According to DFT (PBE), ordered Cd$_{0.6}$Hg$_{0.2}$Zn$_{0.2}$Te(11$\bar{2}$0) surface (R3m) (4.6 Å thick layer) has an electron affinity of 3.55 eV.
At the HSE06@PBE level, ordered Si$_{0.5}$Ge$_{0.5}$(100) surface (Ama2) (H-passivated thin film, t = 9.8 Å) shows an electron affinity of 3.23 eV.
According to DFT (PBE), NaAgO(110) surface (F$\bar{4}$3m) (4.0 Å thick layer) has an electron affinity of 4.08 eV.
At the HSE06@PBE level, an isolated sheet of In$_3$Se$_2$S (Cm) (1-layer-thick film) shows an electron affinity of 4.10 eV.
According to DFT (PBE), ordered AlP$_{0.25}$As$_{0.25}$Sb$_{0.5}$(11$\bar{2}$0) surface (R3m) (10.5 Å thick layer) has an electron affinity of 4.41 eV.
At the DFT (PBEsol) level, the (100) facet of aluminium phosphate (AlPO$_4$) (I$\bar{4}$) (5.1 Å thick layer) shows an electron affinity of 2.73 eV.
According to DFT (LDA), an isolated sheet of ordered W$_{0.5}$Mo$_{0.5}$SSe (Pm) (2L) has an electron affinity of 4.30 eV.
At the SCAN level, an isolated sheet of BiSbSeTe$_2$ shows an electron affinity of 4.56 eV.
According to HSE06@PBE, the (100) surface of InGa2N3 (Cmc21) (5.0 Å film) has an electron affinity of 4.52 eV.
According to DFT (PBEsol), NaSnP(11$\bar{2}$0) surface (P6$_3$mc) (7.9 Å thick layer) has an electron affinity of 2.48 eV.
At the vdW-DF-cx level, an isolated sheet of ScSbSeTe$_2$ shows an electron affinity of 4.36 eV.
According to hybrid DFT (HSE06), the (110) surface of TiSnS4 (Imma) (5.0 Å film) has an electron affinity of 4.95 eV.
According to DFT (PBE), Li$_3$AgCl$_3$Br(100) surface (I4mm) (12.9 Å thick layer) has an electron affinity of 3.20 eV.
At the DFT (PBEsol) level, layered hexagonal aluminum nitride(10$\bar{1}$0) surface (8.6 Å thick layer) shows an electron affinity of 2.95 eV. As measured, AlN (P63mc) has an electron affinity of 1.9 eV.
According to DFT (PBEsol), a sheet of SO6I2 (C2/c) (1 layer) has an electron affinity of 5.31 eV.
According to HSE06@PBE, cubic strontium fluoride(111) surface (Fm$\bar{3}$m) (16.9 Å thick layer) has an electron affinity of 1.12 eV.
At the SCAN level, a sheet of Ge4TeSe3 shows an electron affinity of 3.45 eV.
According to DFT (PBEsol), CdZn$_2$SSe$_2$(11$\bar{2}$0) surface (P3m1) (8.1 Å thick layer) has an electron affinity of 4.02 eV.
According to DFT (PBEsol), rock-salt barium telluride(110) surface (Fm$\bar{3}$m) (4.9 Å thick layer) has an electron affinity of 2.16 eV. In the lab, BaTe (cubic, Fm-3m) shows an electron affinity of 1.43 eV (298 K).
At the DFT (PBE) level, ordered Cd$_{0.2}$Hg$_{0.2}$Zn$_{0.6}$S(11$\bar{2}$0) surface (R3m) (5.9 Å thick layer) shows an electron affinity of 4.01 eV.
At the DFT (r2SCAN) level, 9R-zinc sulphide(11$\bar{2}$0) surface (7.7 Å thick layer) shows an electron affinity of 3.37 eV. When ZnS (phase not stated) is measured, the electron affinity is 3.9 eV (300 K).
At the HSE06@PBE level, an isolated sheet of 2H-tin(IV) sulfide (1-layer-thick film) shows an electron affinity of 4.94 eV. Measurements on SnS2 (P-3m1) find an electron affinity of 4.24 eV.
According to PBE+D3(BJ), an isolated sheet of indium monosulfide (InS) (P6$_3$/mmc) (4L) has an electron affinity of 4.81 eV.
At the DFT (PBE) level, ordered BiSbSe$_{1.5}$Te$_{1.5}$(010) surface (Cm) (6.3 Å thick layer) shows an electron affinity of 4.59 eV.
According to DFT (PBEsol), SnSi$_2$Ge$_3$(11$\bar{2}$0) surface (P3m1) (H-passivated thin film, t = 8.1 Å) has an electron affinity of 3.41 eV.
At the HSE06@PBE level, a sheet of In2AlGaSe2Te2 (Pm) (1 layer) (remark: doubtful) shows an electron affinity of 4.20 eV.
At the PBE+D3(BJ) level, an isolated sheet of CdGeCl$_6$ (R3) (1-layer-thick film) shows an electron affinity of 5.11 eV.
According to DFT (PBEsol), the (010) surface of SnGe3Te4 (Cm) (6.3 Å film) has an electron affinity of 4.33 eV.
According to DFT (PBEsol), an isolated sheet of WSSe (remark: doubtful) has an electron affinity of 3.29 eV.
At the WC level, the (001) facet of galena (lead(II) sulfide) (14.9 Å thick layer) shows an electron affinity of 3.49 eV. Measurements on PbS (Fm-3m) find an electron affinity of 4.6 eV (300 K).
According to DFT (LDA), an isolated sheet of ordered HfS$_{0.5}$Se$_{1.5}$ (Pm) (1-layer-thick film) has an electron affinity of 5.32 eV.
At the DFT (PBEsol) level, MgAs$_2$O$_6$(100) surface (P4$_2$/mnm) (4.5 Å thick layer) shows an electron affinity of 5.89 eV.